Calculated properties

compound & space group & functional & result \\
\hline
BaCa$_{5}$Te$_{6}$ & C2/m & r2SCAN+rVV10 & electron mass (along b) 0.38 m_e; electron mass (across that direction) 0.37 m_e \\
cesium tin triiodide (CsSnI$_{3}$) & P4/mbm & r2SCAN+rVV10 & electron mass (in the ab plane) 0.95 m_e; electron mass (along c) 0.049 m_e \\
Ba2NiFe10Sn2O22 & P-3m1 & r2SCAN+U & electron mass (in the ab plane) 2.6 m_e \\
Cu$_{3}$MnS$_{2}$Se$_{2}$ & Cmm2 & r2SCAN & electron mass (along c) 2.0 m_e; electron mass (along b) 3.2 m_e; electron mass (along a) 3.4 m_e \\
Ba$_{2}$CaO$_{12}$Os$_{3}$ & C2 & r2SCAN & electron mass (at 27° from [101]) 4.3 m_e; electron mass (at 8° from [10−1]) 13 m_e; electron mass (along b) 21 m_e \\
calcium chloride iodide (CaICl) & C2/m & r2SCAN+rVV10 & electron mass (at 8° from the normal to the bc plane) 3.8 m_e; electron mass (across that direction) 0.86 m_e \\
Na$_{2}$Se$_{3}$Tl$_{2}$ & C2/m & r2SCAN+rVV10 & electron mass (at 21° from the normal to the ab plane) 0.19 m_e; electron mass (along b) 1.0 m_e; electron mass (at 3° from [10−1]) 2.2 m_e \\
trigonal GST-225 & - & r2SCAN+rVV10 & electron mass (in the ab plane) 0.12 m_e; electron mass (along c) 0.51 m_e \\